According to PBEsol on HSE06 geometries, a selenium substitutional on oxygen in B4 zinc monoxide (charge +1, spin 1/2, about C1 symmetry, nucleus: Zn with 3 O at 1.93 to 1.95 Å and 1 Se at 2.39 Å, 2.39 Å from the atom with the most spin) (remark: the isotropic part lacks core polarization) has an isotropic hyperfine coupling constant of ⁶⁷Zn of -7.54 MHz and a b(⁶⁷Zn) (hyperfine convention A∥ = a + 2b) of 2.67 MHz.